{"compound": "Pt on Si's site near the interface of pseudomorphic Si0.75Ge0.25 on Si(001)", "system": "1.9 Å into the Si from interface 1, at a site bonded to 4 Si", "method": "HISS", "remark": "one site in one model", "+1/0 trap level above the Si0.75Ge0.25 valence band edge [eV]": 0.12, "0/-1 trap level above the Si0.75Ge0.25 valence band edge [eV]": 0.76}
{"compound": "a Ge vacancy near the interface of SiO2 on Si0.75Ge0.25(110) strained to Si", "system": "4.8 Å into the Si0.75Ge0.25 from interface 1, at a site bonded to 1 Ge + 3 Si", "method": "TASK", "remark": "one site in one model; one charge is only metastable; a nearby site is lower; a lower state of another sort isn't counted; the same calculation in HSE06 missed its lab check", "+1/0 trap level above the Si0.75Ge0.25 valence band edge [eV]": -0.44}